Within DFT (r2SCAN), L21 Co2MnTi (remark: doubtful) is found to have a magnetization M of 1.25 Bohr magnetons per atom. Within DFT (PBEsol), Sr2ScReO6 in Fm-3m, cubic (remark: doubtful) is found to have a magnetization M of 0.06 Bohr magnetons per atom. Within AM05, Bi2ScFeO6 in R3 (1 + 1 superlattice) is found to have a magnetization M of 0.50 Bohr magnetons per atom. SrEuTl4 in P-6m2, hexagonal (1 + 1 superlattice) was studied in DFT (PBEsol), where its magnetization M equals 1.17 Bohr magnetons per atom.